DFT results

Within DD-PBE0 on HSE06 geometries, Tc(Ti) in rutile (TiO₂) (charge 0, spin 3/2, about D2h symmetry, nucleus: Ti with 6 O at 1.93 to 2.00 Å, 3.57 Å from the atom with the most spin, mean of 4 alike) (remark: not checked against measurements) is found to have a quadrupole coupling constant eQV_zz/h for titanium-47 of -18.4 MHz.